Calculated properties

formula & space group & case & method & result & observed \\
\hline
Sc$_{5}$Al$_{2}$N$_{7}$ & C2/m, #12 & biaxial ε$_{∥}$ = -1%, (001) plane & DFT-PBEsol & length of lattice vector a 10.10 angstrom; length of lattice vector b 3.048 angstrom; c 9.385 angstrom; crystal density 4.357 g cm⁻³; mean distance to the closest neighbouring atom 2.127 angstrom; d$_{min}$(N–first shell) 2.087 angstrom & - \\
Ti$_{6}$AlSiC$_{4}$ & P$\bar{6}$m2, #187 & - & DFT-PBEsol & length of lattice vector a 3.047 angstrom; c 18.02 angstrom; crystal density 4.474 g cm⁻³; mean distance to the closest neighbouring atom 2.201 angstrom; d$_{min}$(Si–first shell) 2.684 angstrom; maximum first-shell bond length around silicon 2.684 angstrom & Ti3Si0.5Al0.5C2 (alloy, P63/mmc): density 4.35 g/cm³ (polycrystal, 298 K) \\
MgSn$_{2}$O$_{3}$ & P2$_{1}$/m, #11 & -1.2% strain applied along the [010] axis & PBE+D3(BJ) & length of lattice vector a 6.070 angstrom; length of lattice vector b 3.948 angstrom; c 8.644 angstrom; crystal density 5.017 g cm⁻³; mean distance to the closest neighbouring atom 2.094 angstrom; d$_{min}$(Mg–first shell) 1.991 angstrom & - \\
Sr$_{4}$Mn$_{6}$MoO$_{16}$ & I$\bar{4}$3m, #217 & - & PBE+U & length of lattice vector a 9.866 angstrom & - \\
orthorhombic Mo3ReS8 & #44 & +1.5% biaxial strain in the (010) plane & PBE+D3(BJ) & length of lattice vector a 3.180 angstrom; length of lattice vector b 23.93 angstrom; c 5.536 angstrom; crystal density 5.758 g cm⁻³; mean distance to the closest neighbouring atom 2.398 angstrom; d$_{min}$(Mo–first shell) 2.400 angstrom & - \\
InGa$_{3}$O$_{6}$ & Cm, #8 & biaxial ε$_{∥}$ = +0.5%, (010) plane & DFT-PBEsol & length of lattice vector a 11.52 angstrom; length of lattice vector b 3.169 angstrom; c 6.783 angstrom; crystal density 5.938 g cm⁻³; mean distance to the closest neighbouring atom 1.883 angstrom; d$_{min}$(Ga–first shell) 1.789 angstrom & - \\
Cu$_{5}$CoSn$_{2}$ & Pmm2, #25 & - & DFT-PBE & length of lattice vector a 4.311 angstrom; length of lattice vector b 5.387 angstrom; c 4.891 angstrom; crystal density 8.978 g cm⁻³; mean distance to the closest neighbouring atom 2.606 angstrom; d$_{min}$(Cu–first shell) 2.573 angstrom & - \\
HfZr$_{2}$TaSe$_{8}$ & C2/m, #12 & - & r2SCAN+D3(BJ) & length of lattice vector a 25.57 angstrom; length of lattice vector b 3.689 angstrom; c 6.405 angstrom; crystal density 6.663 g cm⁻³; mean distance to the closest neighbouring atom 2.647 angstrom; conventional unit-cell parameter β 104.5 ° & - \\
AlIn2GaN2As2 & P2 & +1.6% uniaxial strain along [010] & DFT-PBE & length of lattice vector a 5.278 angstrom; length of lattice vector b 5.436 angstrom; c 5.365 angstrom; crystal density 5.440 g cm⁻³; mean distance to the closest neighbouring atom 2.184 angstrom; d$_{min}$(In–first shell) 2.323 angstrom & - \\
TaCrP$_{8}$ & C2, #5 & biaxial ε$_{∥}$ = -2%, (001) plane & DFT-PBEsol & length of lattice vector a 5.161 angstrom; length of lattice vector b 10.79 angstrom; c 5.837 angstrom; crystal density 5.236 g cm⁻³; mean distance to the closest neighbouring atom 2.203 angstrom; d$_{min}$(P–first shell) 2.144 angstrom & - \\
Ge$_{3}$Sb$_{2}$S$_{3}$Te$_{3}$ & Cm, #8 & - & DFT-r2SCAN & length of lattice vector a 13.03 angstrom; length of lattice vector b 5.889 angstrom; c 8.901 angstrom; crystal density 4.990 g cm⁻³; mean distance to the closest neighbouring atom 2.557 angstrom; conventional unit-cell parameter β 113.6 ° & - \\
Ag$_{6}$AlSb & Pmm2, #25 & +2% strain applied along the [010] axis & DFT-PBE & length of lattice vector a 4.747 angstrom; length of lattice vector b 6.161 angstrom; c 5.090 angstrom; crystal density 8.878 g cm⁻³; mean distance to the closest neighbouring atom 2.890 angstrom; d$_{min}$(Al–first shell) 2.874 angstrom & - \\
TiV$_{2}$NbSi$_{8}$ & Pmm2, #25 & - & DFT-r2SCAN & length of lattice vector a 3.463 angstrom; length of lattice vector b 3.556 angstrom; c 13.38 angstrom; crystal density 4.711 g cm⁻³; mean distance to the closest neighbouring atom 2.476 angstrom; d$_{min}$(Si–first shell) 2.381 angstrom & - \\
InAl$_{2}$GaAs$_{3}$Sb & P1, #1 & - & DFT-r2SCAN & length of lattice vector a 7.235 angstrom; length of lattice vector b 8.340 angstrom; c 8.348 angstrom; crystal density 4.721 g cm⁻³; mean distance to the closest neighbouring atom 2.499 angstrom & - \\
CdHgZn$_{2}$S$_{4}$ & Cm, #8 & under an applied pressure of 1.5 GPa & DFT-r2SCAN & length of lattice vector a 14.81 angstrom; length of lattice vector b 3.935 angstrom; c 6.805 angstrom; crystal density 5.389 g cm⁻³; mean distance to the closest neighbouring atom 2.370 angstrom; d$_{min}$(Hg–first shell) 2.494 angstrom & - \\
Ti$_{3}$Pt$_{3}$GeSi$_{2}$ & P$\bar{6}$2m, #189 & biaxial ε$_{∥}$ = -1%, (0001) plane & DFT-r2SCAN & length of lattice vector a 6.368 angstrom; c 3.854 angstrom; crystal density 10.52 g cm⁻³; mean distance to the closest neighbouring atom 2.488 angstrom; d$_{min}$(Ge–first shell) 2.570 angstrom; maximum first-shell bond length around germanium 2.670 angstrom & - \\